Computed values

formula	symmetry	system	lab value	theory	remark	result
Ta₅Ru (100) surface	No. 12	slab thickness = 4.8 Å	-	r2SCAN	-	density of states within about 0.2 eV of the Fermi energy 0.947 states/eV per atom
ordered MgTe₀.₂₅Se₀.₇₅	No. 221	-	-	AM05	doubtful: it includes the strain energy of another functional's geometry	energy relative to the composition-weighted average of MgSe and MgTe in their Fm3̄m forms 42.29 meV/atom
omega-phase Ti	-	-	a = 4.614, c = 2.832 Å (omega, polycrystal, metastable phase retained after 11 GPa shock, high purity, neutron diffraction)	r2SCAN	-	unit-cell parameter a 9.137 Å; c-axis length 8.471 Å
NiAu₅ (100) surface	No. 12	slab thickness = 13.1 Å	-	PBEsol	-	calculated VBM–CBM gap 0.00 eV